Computed values

With r2SCAN+rVV10, we obtain for a neutral oxygen interstitial defect (O_{i}) in Mg14SiSb (P-6m2, no. 187) (32-atom simulation cell, with respect to the elemental phases) (remark: doubtful: it includes the strain energy of another functional's geometry) a formation enthalpy of -4.90 eV.
Calculations on a neutral zinc antisite on the nickel site (Zn_{Ni}) in NiZnAs (P4/nmm, no. 129) (24-atom simulation cell, with respect to the elemental phases) with HSE06 (remark: doubtful: it includes the strain energy of another functional's geometry) yield a formation enthalpy of 0.96 eV.
Calculations on a neutral O vacancy in Sc3ZrO (Pm-3m) (35-atom cell, from the pure elements) with PBEsol yield a formation enthalpy of 5.65 eV.
With r2SCAN, we obtain for a neutral nitrogen interstitial defect (N_{i}) in TiMoAl6 (P4/mmm, no. 123) (32-atom simulation cell, with respect to the elemental phases) a formation enthalpy of -0.22 eV.
Calculations on a neutral scandium antisite on the palladium site (Sc_{Pd}) in ScPdP (P31m, no. 157) (27-atom simulation cell, with respect to the elemental phases) with PBEsol yield a formation enthalpy of 0.87 eV.
Calculations on the neutral selenium vacancy (V_{Se}) (site 6 of 6) in Rb2Si2Se5 (C2/c, no. 15) (36-atom simulation cell, with respect to the elemental phases) with LDA (remark: doubtful: it includes the strain energy of another functional's geometry) yield a formation enthalpy of 1.40 eV.
Calculations on a neutral hydrogen interstitial defect (H_{i}) in SnMoTe4 (P-6m2, no. 187) (24-atom simulation cell, with respect to the elemental phases) with r2SCAN (remark: doubtful: it includes the strain energy of another functional's geometry) yield a formation enthalpy of 0.74 eV.
With rVV10, we obtain for the neutral selenium vacancy (V_{Se}) (site 5 of 5) in NbW3S3Se5 (Cm, no. 8) (24-atom simulation cell, with respect to the elemental phases) a formation enthalpy of 2.42 eV.
With HSE06, we obtain for a neutral zinc antisite on the magnesium site (Zn_{Mg}) (site 2 of 2) in Mg3Cd2ZnTe6 (P-4m2, no. 115) (48-atom simulation cell, with respect to the elemental phases) (remark: doubtful: it includes the strain energy of another functional's geometry) a formation enthalpy of 0.88 eV.
With SevenNet-l3i5 (machine-learned potential), we obtain for the neutral silicon vacancy (V_{Si}) (site 1 of 4) in CaY3Si8 (P-4m2, no. 115) (24-atom simulation cell, with respect to the elemental phases) (remark: doubtful: it relaxed to a cell whose proportions differ from the given one's by over 8%) a formation enthalpy of -0.28 eV.
With PBEsol, we obtain for a neutral Sb vacancy in In4P3Sb (R3m) (32-atom cell, from the pure elements) (remark: doubtful) a formation enthalpy of 1.43 eV.
With PBEsol, we obtain for the neutral sodium vacancy (V_{Na}) (4-fold site) in Na2HOBr (P21/m, no. 11) (30-atom simulation cell, with respect to the elemental phases) a formation enthalpy of 3.92 eV.